First-principles data

- h-boron nitride, O-Al pair (ON–AlB), at the measured lattice, charge 0, spin 1/2, about Cs symmetry, nucleus: B with 3 N at 1.44 to 1.45 Å, 2.56 Å from the atom with the most spin, mean of 2 alike: r2SCAN on HSE06 geometries nuclear quadrupole coupling constant of ¹¹B 3.67 MHz, spin-up minus spin-down electron count in the atom's Voronoi cell 0.021 electrons